B3LYP-D4/C-PCM predicts that the first intermediate in the aqueous cleavage of the Sc-O bond of ScCl₂(H₂O)-OSc(OH)₂(H₂O) (a cluster model of Sc₂O₃) by H₂O₂ (keeping its O-O bond) (3 further explicit waters, etchant at 1 mol/L, a path on which the metal first binds the new group; at this point: with the bond whole and a new group other than water on the metal) has an interatomic distance r(Sc-O) for the bond to the departing group of 2.062 angstrom.